Simulation summary

Crystal & Space group & System & Functional & Remark & Total magnetic moment per atom [μB/atom] \\
\hline
orthorhombic HfVO4 & #65 & +1.5% uniaxial deformation along [001] & PBE & - & 0.17 \\
cubic Ta3NiGa2B & #227 & - & PBE & - & 0.00 \\
orthorhombic KTiSSe & #25 & - & PBEsol & - & 0.25 \\
SnV3O4F6 & Fm-3m & - & r2SCAN & - & 0.23 \\
tetragonal CrNbSe2O10 & #75 & with the lattice vectors of CrNbS2O10 & PBE & - & 0.14 \\
tetragonal BaTi2Sb2S & #123 & +1.6% uniaxial deformation along [001] & LDA & - & 0.00 \\
trigonal MgCd2CoO4 & #156 & - & PBEsol & not the ground state & 0.39 \\
orthorhombic Fe6Co5Ni & #47 & applied [010]–[100] shear of +4.5% & PBE & - & 2.14 \\
TiMn2Ir5C2 & P4/mbm & - & PBE & - & 0.00 \\
cubic LaMnO3 & #221 & at p = 6 GPa & PBE & - & 0.72 \\
CdCoBr4 & - & sheet, +1% biaxial strain in its plane & r2SCAN & - & 0.50 \\
tetragonal MoFePtNi & #99 & - & PBE & - & 0.85 \\
La2Co3 & Cmce & +2.4% uniaxial strain along [001] & optB88-vdW & - & 0.33 \\
trigonal Mo3ReS4Se4 & #156 & at p = 4 GPa & PBE+D3(BJ) & - & 0.00 \\
Co4PtGe & P-6m2 & on the lattice of Co4NiGe & LAK & - & 1.15 \\
Ba3SrV2O9 & P63/mmc & - & r2SCAN & - & 0.00 \\